We ran LDA on NiAuIn<sub>4</sub> in P4/mmm, no. 123 and found that its density of states within about 0.2 eV of the Fermi level is 0.379 states/eV per atom.

When ZnSiN2 in R-3m is calculated with PBEsol, the energy of formation is -0.52 eV per atom.

We ran PBEsol on half-Heusler TiPtGe in F-43m (-1.5% biaxial strain in the (110) plane) and found that its energy relative to the unstrained cell is 7.151 meV/atom and its mean in-plane stress, positive in tension is -4.537 GPa.

When Ba2LuPO6 in Fm-3m is calculated with r²SCAN, the mean electron mass is 0.42 electron masses.

We ran HSE12 on Zr<sub>4</sub>InAl in P-6m2, no. 187 and found that its calculated band gap is 0.00 eV.

When La<sub>2</sub>CCl<sub>2</sub> in P-3m1, no. 164 is calculated with LDA, the hole mass (harmonic mean over directions) is 1.903 m_e.

When SrNi2Si2 in I4/mmm is calculated with optB88-vdW, the energy of formation is -0.57 eV per atom.

We ran LDA+U on CaZrV<sub>2</sub>O<sub>8</sub> in I-4m2, no. 119 and found that its calculated smallest direct gap is 2.634 eV.